First-principles data

Compound; Method; d(C_ads–W_surf), shortest [angstrom]; d(H_ads–W_surf), shortest [angstrom]; d(O_ads–W_surf), shortest [angstrom]; Longest C–H bond in the adsorbed species [angstrom]; C-O bond length of the adsorbed species [angstrom]
HCHO adsorbed on W(110); rev-vdW-DF2; 2.26; 2.10; 2.08; 1.15; 1.46